Calculations on WZrTe₈ (No. 89) with GGA-PBEsol yield a DOS near E_F (about ±0.2 eV) of 0.278 states/eV per atom. With r²SCAN, we obtain for CSi₃ (No. 160) (under biaxial strain of +1.2% in the (0001) plane) a DOS near E_F (about ±0.2 eV) of 0.152 states/eV per atom and an average v_F of 5.835 10⁵ m/s. With GGA-PBEsol, we obtain for PbGeBi₂ (No. 160) a DOS near E_F (about ±0.2 eV) of 0.570 states/eV per atom and an average v_F of 8.718 10⁵ m/s. With PW91, we obtain for NbN (Fm-3m) a DOS near E_F (about ±0.2 eV) of 0.437 states/eV per atom and an average v_F of 8.895 10⁵ m/s. Calculations on NiAsS₃ (No. 12) (in the unit cell of NiPS₃) with r²SCAN+rVV10 yield a DOS near E_F (about ±0.2 eV) of 0.776 states/eV per atom. Calculations on Sn₈CuCo (No. 21) with GGA-PBE yield a DOS near E_F (about ±0.2 eV) of 0.399 states/eV per atom. With DFT-LDA, we obtain for ZnMgGeSb₂ (No. 187) (P = 1.5 GPa) a DOS near E_F (about ±0.2 eV) of 0.372 states/eV per atom. With revPBE, we obtain for Rh (Fm-3m) a DOS near E_F (about ±0.2 eV) of 1.400 states/eV per atom, an average v_F of 5.748 10⁵ m/s, a Voigt–Reuss–Hill shear modulus of 146.9 GPa, a Young's modulus E in the Hill approximation of 367.0 GPa, a C11 of 391.5 GPa and a C12 of 169.9 GPa. In the lab, it shows a shear modulus of 153 GPa, a Young's modulus of 378 GPa (fcc, 293 K, dynamic), a C11 of 413 GPa (fcc, 300 K) and a C12 of 194 GPa (single crystal). With PBE+D3(BJ), we obtain for YMoSe3 (P3m1) (+3.6% biaxial strain in the (0001) plane, other dimensions held) a DOS near E_F (about ±0.2 eV) of 0.449 states/eV per atom, a spin polarisation near the Fermi level of -41.43 %, a maximum atom-resolved spin moment of 1.628 μB, an E_strained − E_unstrained of 11.53 meV per atom and an average in-plane normal stress (+ tensile, − compressive) of 1.985 GPa. With r²SCAN, we obtain for CSi7 (Amm2) (+1% uniaxial strain along [010]) a DOS near E_F (about ±0.2 eV) of 0.072 states/eV per atom. With DFT-LDA, we obtain for ZnGd (No. 221) (P = 4 GPa) (remark: doubtful) a DOS near E_F (about ±0.2 eV) of 1.066 states/eV per atom and an average v_F of 3.081 10⁵ m/s. With GGA-PBE, we obtain for rock-salt HfC (Fm-3m) (-1% uniaxial strain along [001]) a DOS near E_F (about ±0.2 eV) of 0.141 states/eV per atom, an E_strained − E_unstrained of 1.943 meV per atom and a uniaxial stress (+ tensile, − compressive) of -5.006 GPa. Calculations on α-diplatinum silicide (under biaxial strain of +1% in the (001) plane) with revPBE yield a DOS near E_F (about ±0.2 eV) of 0.301 states/eV per atom, an average v_F of 9.002 10⁵ m/s, an E_strained − E_unstrained of 2.829 meV per atom and an average in-plane normal stress (+ tensile, − compressive) of 2.449 GPa. Calculations on Nb₄CN₃ (No. 65) with r²SCAN yield a DOS near E_F (about ±0.2 eV) of 0.389 states/eV per atom. With PW91, we obtain for B2 TiCo (No. 221) a DOS near E_F (about ±0.2 eV) of 1.075 states/eV per atom and an average v_F of 3.114 10⁵ m/s. With GGA-PBE, we obtain for Co2FeCd (Fm-3m) a DOS near E_F (about ±0.2 eV) of 0.963 states/eV per atom, an average v_F of 2.643 10⁵ m/s, a spin polarisation near the Fermi level of -60.15 %, a Voigt–Reuss–Hill shear modulus of 42.81 GPa, a Young's modulus E in the Hill approximation of 117.2 GPa and a C11 of 170.3 GPa. With PBE+D2, we obtain for InBPSb (No. 25) a DOS near E_F (about ±0.2 eV) of 0.448 states/eV per atom and an average v_F of 6.649 10⁵ m/s. Calculations on VNb (No. 221) with SCAN yield a DOS near E_F (about ±0.2 eV) of 1.755 states/eV per atom and an average v_F of 4.268 10⁵ m/s. Calculations on 1T-manganese ditelluride (No. 164) with DFT-LDA yield a DOS near E_F (about ±0.2 eV) of 0.772 states/eV per atom, an average v_F of 3.211 10⁵ m/s, a spin polarisation near the Fermi level of -52.01 %, a maximum atom-resolved spin moment of 2.246 μB and an energy relative to the Pa3̄ phase of -8.22 meV per atom. In experiments on MnTe2 (cubic, Pa-3), the ordered moment is 5 μB (for Mn, 4.2 K). Calculations on HfZrSi₂ (No. 59) with GGA-PBEsol yield a DOS near E_F (about ±0.2 eV) of 0.419 states/eV per atom. With SCAN, we obtain for NiAs-type chromium(II) telluride (No. 194) (+2% [112̄0] uniaxial strain) a DOS near E_F (about ±0.2 eV) of 0.343 states/eV per atom, an average v_F of 4.580 10⁵ m/s, a spin polarisation near the Fermi level of 99.99 % and a maximum atom-resolved spin moment of 3.992 μB. When unstrained CrTe (NiAs type, P63/mmc) is measured, the ordered moment is 2.45 μB (for Cr). With GGA-PBE, we obtain for NbW₂Ta (No. 47) a DOS near E_F (about ±0.2 eV) of 0.679 states/eV per atom and an average v_F of 6.568 10⁵ m/s. Calculations on MoW₂TaN₄ (No. 156) with r²SCAN yield a DOS near E_F (about ±0.2 eV) of 0.683 states/eV per atom. With r²SCAN, we obtain for Pd3PtGe2Si2 (Pm) (+1% uniaxial strain along [100]) a DOS near E_F (about ±0.2 eV) of 0.243 states/eV per atom. With WC, we obtain for a two-dimensional structure of VTaPtS₆ a DOS near E_F (about ±0.2 eV) of 0.536 states/eV per atom, a spin polarisation near the Fermi level of 98.05 % and a maximum atom-resolved spin moment of 1.400 μB. Calculations on Co₂P (dicobalt phosphide) (No. 225) with PBE+SOC yield a DOS near E_F (about ±0.2 eV) of 0.547 states/eV per atom and an average v_F of 4.692 10⁵ m/s. Calculations on Ga₅CoTi (No. 123) (P = 12 GPa) with WC yield a DOS near E_F (about ±0.2 eV) of 0.374 states/eV per atom. Calculations on Zr₄MoN₅ (No. 12) (in the unit cell of HfZr₄N₅) with vdW-DF-cx yield a DOS near E_F (about ±0.2 eV) of 0.460 states/eV per atom. With GGA-PBE, we obtain for Ti3V2CN4 (R3m) (+5.4% shear strain between [0001] and [1-100]) a DOS near E_F (about ±0.2 eV) of 0.482 states/eV per atom. Calculations on Ge₂ZrNbO₆ (No. 123) with GGA-PBE yield a DOS near E_F (about ±0.2 eV) of 0.362 states/eV per atom. Calculations on AuTe2I (Pmma) (-0.8% uniaxial strain along [010]) with PBE+D3 (remark: doubtful) yield a DOS near E_F (about ±0.2 eV) of 0.172 states/eV per atom. With GGA-PBE, we obtain for Fe7Co (Im-3m) a DOS near E_F (about ±0.2 eV) of 0.847 states/eV per atom, a spin polarisation near the Fermi level of 31.34 % and a maximum atom-resolved spin moment of 2.400 μB.